| Compound | System | Method | Remark | Desorption energy [eV] |
|---|---|---|---|---|
| H-covered diamond(111) | reaction H* → H(g) (desorption of a radical) at a surface C atom, 0.88 nm² slab cell | HSE06-D3(BJ)//r²SCAN+rVV10 | not checked against measurements | 4.46 |
| H-covered GaN(0001) surface | reaction H* → H(g) (desorption of a radical) at a surface Ga atom, θ(H) = 3/4, in-plane cell area 1.05 nm² | r²SCAN+rVV10 | not checked against measurements | 3.57 |
| H-passivated In$_{0.5}$Ga$_{0.5}$P(001) with a 2×2 reconstruction | reaction H* → H(g) (desorption of a radical) at a surface P atom, one hydrogen atom per dimer, 1.28 nm² surface cell | RPBE//r²SCAN+rVV10 | not checked against measurements; one random arrangement of the alloy | 3.18 |
| otherwise clean GaAs(111)A-2×2 | reaction CH3* → CH3(g) (desorption of a radical) at a surface Ga atom, with a bare neighbouring As atom, 1.66 nm² surface cell | HSE06-D3(BJ)//r²SCAN+rVV10 | not checked against measurements | 1.40 |
| otherwise H-covered 4H-SiC(11-20) | reaction Cl* → Cl(g) (desorption of a radical) at a surface Si atom, a neighbouring C bears H, 1.07 nm² cell | r²SCAN+rVV10 | not checked against measurements | 4.85 |
| otherwise H-passivated AlN(0001) slab with the 2×2 N-adatom structure | reaction Cl* → Cl(g) (desorption of a radical) at a surface Al atom, 1.00 nm² slab cell | ωB97M-V//r²SCAN+rVV10 | not checked against measurements | 5.95 |
| otherwise H-passivated GaN(0001) slab with the 2×2 N-adatom structure | reaction Cl* → Cl(g) (desorption of a radical) at a surface Ga atom, 1.05 nm² slab cell | HSE06-D3(BJ)//r²SCAN+rVV10 | not checked against measurements | 5.11 |
| otherwise H-covered 4H-SiC(000$\bar{1}$) | reaction SiH3* → SiH3(g) (desorption of a radical) at a surface C atom, H on an adjacent C, 0.98 nm² surface cell | ωB97M-V//r²SCAN+rVV10 | not checked against measurements | 4.40 |
| otherwise clean GaP(001)-2×4 with mixed dimers | reaction CH3* → CH3(g) (desorption of a radical) at a surface Ga atom, a neighbouring P bears nothing, 2.36 nm² cell | RPBE//r²SCAN+rVV10 | not checked against measurements | 1.15 |
| otherwise clean (110)-oriented AlAs surface | reaction H* → H(g) (desorption of a radical) at a surface Al atom, with a bare neighbouring As atom, 1.36 nm² surface cell | r²SCAN+rVV10 | not checked against measurements | 1.65 |
| otherwise clean GaAs(001)-c(4×4)β | reaction Cl* → Cl(g) (desorption of a radical) at a surface As atom, a neighbouring As bears nothing, the dimer is the middle one of its block, 1.28 nm² cell | RPBE//r²SCAN+rVV10 | not checked against measurements; the surface rearranged as it relaxed | 1.56 |
| H-precovered InN(0001), reaction site excepted | reaction CH3* → CH3(g) (desorption of a radical) at a surface In atom, H on 3 of every 4 surface atoms, including a neighbouring In, 1.30 nm² slab cell | RPBE//r²SCAN+rVV10 | not checked against measurements | 1.90 |
| otherwise clean (110)-oriented InP surface | reaction CH3* → CH3(g) (desorption of a radical) at a surface In atom, with a bare neighbouring P atom, 1.47 nm² surface cell | rev-vdW-DF2//r²SCAN+rVV10 | not checked against measurements | 1.10 |
| H-terminated AlN(0001)-(2×2) with N adatoms | reaction H* → H(g) (desorption of a radical) at a surface N adatom, 1.00 nm² slab cell | ωB97M-V//r²SCAN+rVV10 | not checked against measurements | 5.34 |
| otherwise clean GaSb(110) | reaction H* → H(g) (desorption of a radical) at a surface Ga atom, a neighbouring Sb bears nothing, 1.58 nm² cell | RPBE//r²SCAN+rVV10 | not checked against measurements | 1.70 |